Simulation summary

Task: estimate the r²SCAN + a Boltzmann size-effect model result for beta-ZrSi (monocrystalline with (111) top facet, current flow in the plane of that facet and normal to [1-10], zero surface specularity) (remark: not checked against measurements; its bulk resistivity comes from a calculation that missed its lab check).
Answer: square-wire resistivity at 295 K and 5 nm linewidth 49.7 μΩ·cm, square-wire resistivity at 295 K and 10 nm linewidth 31.3 μΩ·cm and square-wire resistivity at 295 K and 20 nm linewidth 21.8 μΩ·cm

Q: What does HSE06 on r²SCAN geometries give for a Ga atom (bonded to 4 O; 3.24 Å from the defect) at interstitial H (charge -1; as a hydroxyl; nearest metals Zn at 2.4 Å, In at 2.6 Å, In at 3.0 Å, Ga at 3.2 Å and Ga at 3.2 Å) in low-density a-InGaZnO4 model with ρ = 5.24 g·cm⁻³ (remark: such values missed their lab check; a learned potential made the glass; metals trap two of the electrons, and in HSE06 such forms are almost never as stable as charge +1; includes a lasting rearrangement of the glass)?
A: The gallium-71 quadrupolar coupling C_Q is 15.4 MHz.

Task: estimate the RPBE result for the fcc Cu Σ11(113)[1-10] STGB (remark: the same calculation in r2SCAN missed its lab check).
Answer: γGB 0.282 J/m2

Task: estimate the LAK on r²SCAN geometries result for an In atom (bonded to 6 O; to 5 O without the defect; 2.81 Å from the defect) at interstitial H (charge +1; as a hydroxyl; nearest metals In at 2.6 Å, In at 2.7 Å, In at 2.8 Å, In at 2.9 Å and In at 3.0 Å) in a-InGaO (In:Ga = 3:1) (remark: such values missed their lab check, which had only other elements; a learned potential made the glass; includes a lasting rearrangement of the glass).
Answer: C_Q(¹¹⁵In) -249 MHz

Task: estimate the DFT-HSE06 result for Ag2Ca (space group Imma) (r²SCAN geometry, a < b < c setting).
Answer: product of bulk resistivity and electron mean free path for current along a, with constant mean free path 11.7 ×10⁻¹⁶ Ω m², ρ₀λ product along b (constant mean free path approximation) 18.4 ×10⁻¹⁶ Ω m², ρλ along the c axis at constant λ 15.7 ×10⁻¹⁶ Ω m² and ρ×λ figure of merit (constant mean free path, from the isotropic average of the conductivity tensor) 14.7 ×10⁻¹⁶ Ω m²

Task: estimate the r²SCAN-D4//ωB97X-D3(BJ) result for gaseous Mo(cod) (name: (1,5-cyclooctadiene)molybdenum) (remark: the singlet is spin-contaminated, so the true gap is probably about twice this).
Answer: singlet–triplet electronic energy gap (ES − ET) 0.34 eV

Q: What does ωB97M(2) with measured sublimation enthalpies give for the reaction Ru(EtCp)2(g) + 2 CH3OH(g) + 15 O2(g) → Ru(s) + 16 CO2(g) + 13 H2(g) (remark: the same calculation in ωB97M-V missed its lab check)?
A: The ΔHr at 298 K is -60.52 eV.

Q: What does DFT-HSE06 give for La_{Hf}–Vac_{O} in monoclinic HfO2 (space group P2_1/c) (S = 1/2 center of charge +2 and roughly C1 symmetry, on the O site coordinated by 3 Hf at 2.08 Å on average)?
A: The total hafnium spin population is -0.04 electrons, the total lanthanum spin population is 0.00 electrons and the total oxygen spin population is 1.04 electrons.